Computed values

DFT (PBEsol) gives Cu4 Sn4 Y3 (Immm, no. 71) (r2SCAN structure, axes a < b < c) a ballistic conductance per unit area across the (001) plane of 0.175 ×10¹⁵ S/m², a ballistic conductance per unit area across the (100) plane of 0.270 ×10¹⁵ S/m², a ballistic conductance per unit area across the (010) plane of 0.201 ×10¹⁵ S/m², a ballistic conductance per unit area across the (110) plane of 0.269 ×10¹⁵ S/m², a ballistic conductance per unit area across the (101) plane of 0.266 ×10¹⁵ S/m² and a ballistic conductance per unit area across the (011) plane of 0.204 ×10¹⁵ S/m². HSE06//r2SCAN+rVV10 predicts that the removal of one surface atom as Ge(g) on N adsorbed on clean Ge(100)-p(2×2) with tilted dimers, 3.1 atoms/nm² (1.28 nm² cell) (remark: not checked against measurements; a rebuilt layer, which a real surface needn't reach; an upper bound) has an energy required for removal at the least strongly held site found, any ligands being taken from the surface of 4.62 eV. r2SCAN ΔSCF on r2SCAN+rVV10 geometries gives an O atom (in C5CrO5; bonded to C, and to Ru of the surface; one of 2 alike) of reacted Cr(CO)6 (split into C5CrO5 (on Ru) and CO (on Ru)) on Ru(0001) with a quarter monolayer of atomic oxygen adsorbed at hcp hollows in a (2×2) arrangement (coverage 0.99 per nm²) (remark: not checked against measurements; other products may be lower) an O 1s binding energy shift relative to O bonded to C in gas-phase Cr(CO)6 (work function of the adsorbate-free surface added) of -3.44 eV, an O 1s initial-state shift vs. C-bound O in Cr(CO)6(g), adsorbate-free surface work function added of -0.43 eV and a final-state term of ΔBE(O 1s) vs. O bonded to C in gas-phase Cr(CO)6, after adding the work function Φ of the adsorbate-free surface of -3.01 eV. PBEsol on r2SCAN+rVV10 geometries predicts that Y_Al at the 180° domain wall parallel to (10-10) in hexagonal wurtzite AlN (the zigzag inversion boundary IDB*, charge 0, one defect per 185 Å² of wall) (remark: not checked against measurements) has an Eb to the domain wall (positive if attractive) of 0.100 eV and an energy difference between the two domains (absolute value) of 0.000 eV.